{"compound": "Y2CH2", "space_group": "P-3m1", "system": "B_C defect, sublattice concentration 1/6", "method": "PBEsol", "density of electronic states g(E) within roughly 0.4 eV on either side of the Fermi level [states/eV per atom]": 0.347}
{"compound": "NbWS2Te2", "space_group": "P3m1", "system": "I_Te defect (next to 3 W), sublattice concentration 1/8", "method": "PBE+D3(BJ)", "remark": "doubtful: the average over energy may be far from the value at the Fermi level itself, and can even change the other way", "density of electronic states g(E) within roughly 0.4 eV on either side of the Fermi level [states/eV per atom]": 0.469}
{"compound": "Zr2AlC MAX phase", "space_group": "P63/mmc", "system": "Cl_C defect, sublattice concentration 1/8", "method": "LDA", "density of electronic states g(E) within roughly 0.4 eV on either side of the Fermi level [states/eV per atom]": 0.412}
{"compound": "TiCuAl4", "space_group": "I-4m2", "method": "revPBE", "density of electronic states g(E) within roughly 0.4 eV on either side of the Fermi level [states/eV per atom]": 0.445}
{"compound": "Ni4GeSi", "space_group": "Pmn21", "method": "LDA", "density of electronic states g(E) within roughly 0.4 eV on either side of the Fermi level [states/eV per atom]": 0.441}
{"compound": "Cr", "space_group": "Im-3m", "system": "Ti substituting for Cr, 1 in 32", "method": "PBE", "remark": "doubtful", "density of electronic states g(E) within roughly 0.4 eV on either side of the Fermi level [states/eV per atom]": 0.728}
{"compound": "Ti", "space_group": "P6/mmm", "system": "Hf substituting for Ti (11-fold site), 11.1% Hf", "method": "WC", "density of electronic states g(E) within roughly 0.4 eV on either side of the Fermi level [states/eV per atom]": 1.152}
{"compound": "LaBi2", "space_group": "Cmce", "method": "r2SCAN", "remark": "doubtful", "density of electronic states g(E) within roughly 0.4 eV on either side of the Fermi level [states/eV per atom]": 0.401}
{"compound": "Bi2Te", "space_group": "P-3m1", "system": "Sb substituting for Bi (site 3 of 4), 1 in 24", "method": "PBE", "remark": "doubtful", "density of electronic states g(E) within roughly 0.4 eV on either side of the Fermi level [states/eV per atom]": 0.520}
{"compound": "Cs2RbAgF6", "space_group": "Fm-3m", "method": "PBEsol", "remark": "doubtful: the average over energy may be far from the value at the Fermi level itself, and can even change the other way", "density of electronic states g(E) within roughly 0.4 eV on either side of the Fermi level [states/eV per atom]": 0.542}
{"compound": "Ni3Al4", "space_group": "C2/m", "method": "PBEsol", "density of electronic states g(E) within roughly 0.4 eV on either side of the Fermi level [states/eV per atom]": 0.268}
{"compound": "rhombohedral Cr2Se3", "system": "neutral Vac_Cr defect (site 1 of 3), 30-atom supercell", "method": "PBE", "density of electronic states g(E) within roughly 0.4 eV on either side of the Fermi level [states/eV per atom]": 0.380, "spin polarisation of the electronic states near the Fermi level [%]": 85.34, "total magnetization of the cell [μ_B]": 30.07, "largest local magnetic moment (spin contribution) [μ_B]": 3.088}
{"compound": "Ta3B2", "space_group": "P4/mbm", "method": "PBE", "density of electronic states g(E) within roughly 0.4 eV on either side of the Fermi level [states/eV per atom]": 0.285}
{"compound": "hexagonal Ta5Si3", "space_group": "P63/mcm", "system": "Sc_Ta defect (8-fold site), sublattice concentration 1/20", "method": "revTPSS", "density of electronic states g(E) within roughly 0.4 eV on either side of the Fermi level [states/eV per atom]": 0.654}
{"compound": "HfZrN2", "space_group": "P4/mmm", "system": "Ta substituting for Zr, under -0.8% of biaxial strain in the (001) plane, 1 in 8", "method": "PBEsol", "remark": "doubtful", "density of electronic states g(E) within roughly 0.4 eV on either side of the Fermi level [states/eV per atom]": 0.296}
{"compound": "Cu2OSe", "space_group": "P-4m2", "system": "biaxially strained by -1.6% in the ordered crystal's own (001) plane", "method": "SCAN", "density of electronic states g(E) within roughly 0.4 eV on either side of the Fermi level [states/eV per atom]": 0.402}